Calculated properties

* LuScTe2BrCl [Pmm2, no. 25], -3% isotropic strain within the (001) plane: r²SCAN+D3(BJ) lowest ω_opt(Γ) (< 0 if imaginary) 44.73 cm^-1
* Al2BP3 [P3m1]: DFT-r2SCAN lowest ω_opt(Γ) (< 0 if imaginary) 100.6 cm^-1, κ_l,avg (300 K) 31.00 W/mK, lattice thermal conductivity κ_⊥ (normal to c) at 300 K 29.74 W/mK, lattice thermal conductivity in the c direction at 300 K 33.53 W/mK, average κ_L at 300 K (isotopically pure) 31.13 W/mK
* CsIrSe2 [P-3m1, no. 164]: DFT-HSE06 lowest ω_opt(Γ) (< 0 if imaginary) 53.04 cm^-1
* Ra2AsI [R-3m]: DFT-r2SCAN lowest ω_opt(Γ) (< 0 if imaginary) 49.33 cm^-1, ⟨ε_∞⟩ 5.306, directionally averaged long-wavelength refractive index 2.303
* TaAg2Cu3 [P4mm, no. 99], pressurized to 8 GPa: EAM (force field) (remark: doubtful: it relaxed to a cell whose proportions differ from the given one's by over 8%) lowest ω_opt(Γ) (< 0 if imaginary) 65.85 cm^-1
* FeSi [Pm-3m, no. 221], +1% isotropic strain within the (111) plane: DFT-HSE06 lowest ω_opt(Γ) (< 0 if imaginary) 300.4 cm^-1
* MgPb2SnSe4 [C2/m]: DFT-PBEsol lowest ω_opt(Γ) (< 0 if imaginary) 48.20 cm^-1, κ_l,avg (300 K) 1.208 W/mK, average κ_L at 300 K (isotopically pure) 1.210 W/mK
* BaRhAsO6 [P312]: MACE-MPA-0+D3(BJ) (machine-learned potential) lowest ω_opt(Γ) (< 0 if imaginary) 90.19 cm^-1
* Sc2WN4 [Fddd, no. 70]: DFT-PBEsol lowest ω_opt(Γ) (< 0 if imaginary) 74.33 cm^-1
* YCu4Zn2 [I4/mmm], +2.25% biaxial strain in the (001) plane: DFT-HSE06 lowest ω_opt(Γ) (< 0 if imaginary) 88.32 cm^-1
* Fe2BiSbO8 [Immm, no. 71], +0.8% [100] uniaxial strain: DFT-HSE06 lowest ω_opt(Γ) (< 0 if imaginary) 79.91 cm^-1
* CdGeN2 [R-3m, no. 166]: DFT-PBEsol lowest ω_opt(Γ) (< 0 if imaginary) 78.51 cm^-1
* Ca4Cl3FAt4 [I-42m, no. 121]: rVV10 lowest ω_opt(Γ) (< 0 if imaginary) -55.23 cm^-1
* rock-salt InP [Fm-3m], -0.5% biaxial strain in the (110) plane: DFT-PBEsol lowest ω_opt(Γ) (< 0 if imaginary) 172.4 cm^-1
* Ca2STe [P4/mmm]: DFT-r2SCAN lowest ω_opt(Γ) (< 0 if imaginary) 68.74 cm^-1
* LaCuSe2 [Pmma, no. 51]: MACE-MPA-0 (machine-learned potential) lowest ω_opt(Γ) (< 0 if imaginary) 18.36 cm^-1
* CaGe [Cmcm, no. 63]: DFT-r2SCAN lowest ω_opt(Γ) (< 0 if imaginary) 90.63 cm^-1
* chalcopyrite AgInS2: DFT-HSE06 lowest ω_opt(Γ) (< 0 if imaginary) 38.92 cm^-1
* Nb3N [P-6m2, no. 187], in the unit cell of Re3N: DFT-HSE06 lowest ω_opt(Γ) (< 0 if imaginary) -166.0 cm^-1
* cubic KTaO3, +2% uniaxial deformation along [111], cell otherwise fixed: DFT-PBEsol lowest ω_opt(Γ) (< 0 if imaginary) -84.00 cm^-1
* ordered Cd0.4Mg0.6S0.4Te0.6 [R3m, no. 160]: AM05 lowest ω_opt(Γ) (< 0 if imaginary) 17.81 cm^-1
* Hg7S4Se3 [R3m, no. 160]: DFT-PBEsol (remark: metallic, and in good metals electrons carry most of the heat; the lattice part leaves out scattering by electrons, so may be too high) lowest ω_opt(Γ) (< 0 if imaginary) 14.51 cm^-1, κ_l,avg (300 K) 0.685 W/mK, lattice thermal conductivity κ_⊥ (normal to c) at 300 K 0.658 W/mK, lattice thermal conductivity in the c direction at 300 K 0.738 W/mK, average κ_L at 300 K (isotopically pure) 0.686 W/mK
* CO2 [Pnma, no. 62]: rVV10 lowest ω_opt(Γ) (< 0 if imaginary) 46.58 cm^-1
* tetragonal CHN [I4mm, no. 107], pressurized to 3 GPa: DFT (LDA) lowest ω_opt(Γ) (< 0 if imaginary) 318.8 cm^-1
* CrB-type VB: WC lowest ω_opt(Γ) (< 0 if imaginary) 289.5 cm^-1
* HfW2O8 [P-3m1, no. 164], +1.6% biaxial (0001) strain at constant perpendicular cell length: r²SCAN+D3(BJ) lowest ω_opt(Γ) (< 0 if imaginary) 54.05 cm^-1
* Cs2SrRuO6 [Fm-3m, no. 225]: DFT-PBEsol lowest ω_opt(Γ) (< 0 if imaginary) 80.20 cm^-1
* Cu3AsSe4 [P-43m, no. 215], pressurized to 1.5 GPa: DFT (LDA) lowest ω_opt(Γ) (< 0 if imaginary) 56.67 cm^-1
* PtCu2Ga [P4/mmm]: DFT-HSE06 (remark: doubtful: differences from other cells or methods may come from unequal k-meshes, smearings or other settings) lowest ω_opt(Γ) (< 0 if imaginary) 114.7 cm^-1
* CdZn3S3Te [P3m1], +1.5% uniaxial strain along [1-100]: DFT-PBEsol lowest ω_opt(Γ) (< 0 if imaginary) 36.75 cm^-1
* Sc2SnN3 [Immm, no. 71]: DFT-r2SCAN lowest ω_opt(Γ) (< 0 if imaginary) 75.72 cm^-1
* Sr2N2F [C2/c, no. 15]: DFT-HSE06 lowest ω_opt(Γ) (< 0 if imaginary) 93.42 cm^-1